DFT results

At the TASK level, an H interstitial near where pseudomorphic Al$_{0.25}$Ga$_{0.75}$As meets the (001) face of GaAs (2.8 Å into the Al0.25Ga0.75As from interface 1, bonded to 1 As + 1 Ga at charge +1, bonded to 1 Al at charge -1) (remark: one site in one model; shallow levels aren't counted; its depth differs with its charge) shows a stable charge with the Fermi level at the VBM of GaAs of 1 e and a stable charge with the Fermi level at the CBM of GaAs of -1 e.
According to r2SCAN, an As vacancy near the interface of HfO2 on GaAs(110) (5.0 Å into the GaAs from interface 1, the upper (110) face of GaAs against HfO2, at a site bonded to 4 Ga) (remark: one site in one model; shallow levels aren't counted; the defect moves or rebonds away from this site) has a stable charge with the Fermi level at the VBM of GaAs of 1 e and a stable charge with the Fermi level at the CBM of GaAs of -3 e.